Computed values

With r2SCAN, we obtain for NaCdI₃ in No. 148 (ε_biax = +2% in the (0001) plane) a cell volume per atom of 37 Å^3/atom.

Calculations on Lu₆In₂O in No. 225 (ε_biax = +1% in the (001) plane) with PBEsol yield a cell volume per atom of 23 Å^3/atom.

Calculations on Hf₂ZrGeO₈ in No. 111 with MACE-MPA-0 (machine-learned potential) yield a cell volume per atom of 11 Å^3/atom.

With PBEsol, we obtain for Al₃BP₄ in No. 38 a cell volume per atom of 18 Å^3/atom.

With PBEsol, we obtain for LaAlTiO5 in C2/c (+1.5% biaxial strain in the (001) plane) a cell volume per atom of 13 Å^3/atom.

Calculations on V₄Os₃Co in No. 123 with SevenNet-0 (machine-learned potential) yield a cell volume per atom of 13 Å^3/atom.

With PBEsol, we obtain for Y₂MnFe₃Ge₄ in No. 21 a cell volume per atom of 16 Å^3/atom.

With PBEsol, we obtain for Ru3Pd3Al5In in Cmm2 a cell volume per atom of 14 Å^3/atom.